Computed values

OH-covered m-HfO2(-111) (terminal hydroxyls: 2.3 nm⁻², bridging hydroxyls: 2.3 nm⁻²), reaction Mo(CO)6 → MoC6O6* (in which the surface's O-H bond parts), surface cell area 1.31 nm² | ωB97M-V//r2SCAN+rVV10 (remark: not checked against measurements) | reaction energy (from the separated reactants to the adsorbed products) -0.97 eV